First-principles data

[r²SCAN] Mg2PdSn in P4/mmm, #123: N_4d(E_F) of Pd in states/(eV·Pd atom) = 0.14, N_5s(E_F) of Sn in states/(eV·Sn atom) = 0.081, N_5p(E_F) of Sn in states/(eV·Sn atom) = 0.35
[r²SCAN] Pd4Cu4Au in I4/mmm, #139: N_4d(E_F) of Pd in states/(eV·Pd atom) = 0.64, N_3d(E_F) of Cu in states/(eV·Cu atom) = 0.12, N_5d(E_F) of Au in states/(eV·Au atom) = 0.30
[r²SCAN] V3CoRu2 in P4/mmm, #123: N_3d(E_F) of V in states/(eV·V atom) = 1.18, N_3d(E_F) of Co in states/(eV·Co atom) = 0.28, N_4d(E_F) of Ru in states/(eV·Ru atom) = 0.42
[r²SCAN] V3Mo3Fe in P2_1/m, #11: N_3d(E_F) of V in states/(eV·V atom) = 1.01, N_4d(E_F) of Mo in states/(eV·Mo atom) = 0.46, N_3d(E_F) of Fe in states/(eV·Fe atom) = 0.65
[r²SCAN] Y2AuGa3 in Cm: N_4d(E_F) of Y in states/(eV·Y atom) = 0.83, N_5d(E_F) of Au in states/(eV·Au atom) = 0.093, N_4s(E_F) of Ga in states/(eV·Ga atom) = 0.026, N_4p(E_F) of Ga in states/(eV·Ga atom) = 0.23
[r²SCAN] Ag6Ga in R-3m, #166: N_4d(E_F) of Ag in states/(eV·Ag atom) = 0.048, N_4s(E_F) of Ga in states/(eV·Ga atom) = 0.10, N_4p(E_F) of Ga in states/(eV·Ga atom) = 0.64
[r²SCAN] VNi15Al4 in P4/mmm, #123: N_3d(E_F) of V in states/(eV·V atom) = 0.32, N_3d(E_F) of Ni in states/(eV·Ni atom) = 0.54, N_3p(E_F) of Al in states/(eV·Al atom) = 0.12
[r2SCAN+U] KNiOs2O8 in C2/m, #12: N_3d(E_F) of Ni in states/(eV·Ni atom) = 0.087, N_5d(E_F) of Os in states/(eV·Os atom) = 0.36, N_2p(E_F) of O in states/(eV·O atom) = 0.11
[r²SCAN] Nb5Mo4Al in P4/mmm, #123: N_4d(E_F) of Nb in states/(eV·Nb atom) = 0.38, N_4d(E_F) of Mo in states/(eV·Mo atom) = 0.49, N_3p(E_F) of Al in states/(eV·Al atom) = 0.15
[r²SCAN] CaAg3In2 in C2/m, #12: N_3d(E_F) of Ca in states/(eV·Ca atom) = 0.39, N_4d(E_F) of Ag in states/(eV·Ag atom) = 0.048, N_5s(E_F) of In in states/(eV·In atom) = 0.060, N_5p(E_F) of In in states/(eV·In atom) = 0.55
[r2SCAN+rVV10] Ba2Pt3AuBi4 in P-4m2, #115: N_5d(E_F) of Ba in states/(eV·Ba atom) = 0.39, N_5d(E_F) of Pt in states/(eV·Pt atom) = 0.35, N_5d(E_F) of Au in states/(eV·Au atom) = 0.11, N_6s(E_F) of Bi in states/(eV·Bi atom) = 0.049, N_6p(E_F) of Bi in states/(eV·Bi atom) = 0.50
[r²SCAN] HfPdAuIn in F-43m, #216: N_5d(E_F) of Hf in states/(eV·Hf atom) = 0.78, N_4d(E_F) of Pd in states/(eV·Pd atom) = 0.20, N_5d(E_F) of Au in states/(eV·Au atom) = 0.11, N_5s(E_F) of In in states/(eV·In atom) = 0.024, N_5p(E_F) of In in states/(eV·In atom) = 0.29
[r²SCAN] Mg3Pt4Ge4 in Immm: N_5d(E_F) of Pt in states/(eV·Pt atom) = 0.18, N_4s(E_F) of Ge in states/(eV·Ge atom) = 0.072, N_4p(E_F) of Ge in states/(eV·Ge atom) = 0.31
[r²SCAN] Mg2RhAg2 in Cmmm, #65: N_4d(E_F) of Rh in states/(eV·Rh atom) = 0.26, N_4d(E_F) of Ag in states/(eV·Ag atom) = 0.022
[r²SCAN] La2Ag3Zn in Pmm2, #25: N_5d(E_F) of La in states/(eV·La atom) = 1.19, N_4f(E_F) of La in states/(eV·La atom) = 0.14, N_4d(E_F) of Ag in states/(eV·Ag atom) = 0.038, N_3d(E_F) of Zn in states/(eV·Zn atom) = 0.008
[r²SCAN] La3Pt7B2 in R-3m: N_5d(E_F) of La in states/(eV·La atom) = 0.48, N_4f(E_F) of La in states/(eV·La atom) = 0.082, N_5d(E_F) of Pt in states/(eV·Pt atom) = 0.23, N_2p(E_F) of B in states/(eV·B atom) = 0.20
[r²SCAN] Y2MgZr3N6 in C2/m, #12: N_4d(E_F) of Y in states/(eV·Y atom) = 0.30, N_4d(E_F) of Zr in states/(eV·Zr atom) = 0.42, N_2p(E_F) of N in states/(eV·N atom) = 0.077
[r²SCAN] ZrNiIn in P-62m, #189: N_4d(E_F) of Zr in states/(eV·Zr atom) = 0.47, N_3d(E_F) of Ni in states/(eV·Ni atom) = 0.28, N_5s(E_F) of In in states/(eV·In atom) = 0.011, N_5p(E_F) of In in states/(eV·In atom) = 0.11
[r²SCAN] Sc3MgCu2 in P4/mmm, #123: N_3d(E_F) of Sc in states/(eV·Sc atom) = 0.85, N_3d(E_F) of Cu in states/(eV·Cu atom) = 0.11
[r²SCAN] KRhUS3 in Cmcm, #63: N_4d(E_F) of Rh in states/(eV·Rh atom) = 0.61, N_6d(E_F) of U in states/(eV·U atom) = 0.069, N_5f(E_F) of U in states/(eV·U atom) = 1.08, N_3p(E_F) of S in states/(eV·S atom) = 0.070
[r²SCAN] Y2Cu4P5 in I4/mmm, #139: N_4d(E_F) of Y in states/(eV·Y atom) = 0.18, N_3d(E_F) of Cu in states/(eV·Cu atom) = 0.15, N_3p(E_F) of P in states/(eV·P atom) = 0.30
[r²SCAN] NiPt9Zn2 in P4/mmm: N_3d(E_F) of Ni in states/(eV·Ni atom) = 1.72, N_5d(E_F) of Pt in states/(eV·Pt atom) = 0.86, N_3d(E_F) of Zn in states/(eV·Zn atom) = 0.009
[r²SCAN] Sc2Ru12P7 in P-6, #174: N_3d(E_F) of Sc in states/(eV·Sc atom) = 0.45, N_4d(E_F) of Ru in states/(eV·Ru atom) = 0.60, N_3p(E_F) of P in states/(eV·P atom) = 0.14
[r2SCAN+rVV10] Ba4Bi2N in I4/mmm, #139: N_5d(E_F) of Ba in states/(eV·Ba atom) = 0.12, N_6s(E_F) of Bi in states/(eV·Bi atom) = 0.003, N_6p(E_F) of Bi in states/(eV·Bi atom) = 0.96, N_2p(E_F) of N in states/(eV·N atom) = 0.52